First-principles data

Q: What does RPBE give for a lone Y ad-atom on Cu(100) (remark: the same calculation in r2SCAN+rVV10 missed its lab check on metal adatoms)?
A: The E<sub>ads</sub> (vs. isolated atom, negative = bound) is -3.485 eV.

Q: What does PBEsol give for a single Mo adatom on Al(111) with Sn in a quarter of its top layer (remark: the same calculation in r2SCAN+rVV10 missed its lab check on metal adatoms; the adatom is metastable, as it's lower once it enters or rearranges the surface; the adatom is partly embedded, or the surface buckles under it; the added element's arrangement is assumed)?
A: The E<sub>ads</sub> (vs. isolated atom, negative = bound) is -5.157 eV.